Simulation summary

Calculations on CaNiSi (P2_1/c, monoclinic) with r²SCAN yield a ratio of absorption cross-section to particle volume for a small sphere suspended in water at wavelengths of 400 to 700 nm of 21 μm²/μm³ and a ratio of absorption cross-section to particle volume for a small sphere suspended in water at wavelengths of 700 to 1350 nm of 5.8 μm²/μm³.
Calculations on Mg2ZrIn (P4/mmm, tetragonal) with r²SCAN yield a ratio of absorption cross-section to particle volume for a small sphere suspended in water at wavelengths of 400 to 700 nm of 18 μm²/μm³ and a ratio of absorption cross-section to particle volume for a small sphere suspended in water at wavelengths of 700 to 1350 nm of 5.9 μm²/μm³.
With r²SCAN, we obtain for Hf2Ni2Pd2InAl (P-4m2, tetragonal) a ratio of absorption cross-section to particle volume for a small sphere suspended in water at wavelengths of 400 to 700 nm of 17 μm²/μm³ and a ratio of absorption cross-section to particle volume for a small sphere suspended in water at wavelengths of 700 to 1350 nm of 7.9 μm²/μm³.
With r²SCAN+rVV10, we obtain for BiSc4Te3 (I4/mmm) a ratio of absorption cross-section to particle volume for a small sphere suspended in water at wavelengths of 400 to 700 nm of 14 μm²/μm³ and a ratio of absorption cross-section to particle volume for a small sphere suspended in water at wavelengths of 700 to 1350 nm of 16 μm²/μm³.